Calculated properties

Calculations on one impact of a neutral 15 eV Ar atom on amorphous InGaZnO₄ with no surface termination (normal incidence, aimed at a point 0.1 Å from the middle of the widest gap between the top atoms, trajectory passing 1.13 Å from O 1.8 Å below the top and 1.83 Å from Zn 2.4 Å below the top, slab at 0 K) with r²SCAN molecular dynamics (remark: not checked against measurements; one trajectory, not a mean; a learned potential made the glass) yield an exit angle of the scattered Ar from the surface normal of 34 deg and a total scattering angle of reflected Ar with respect to the incident beam direction of 146 deg.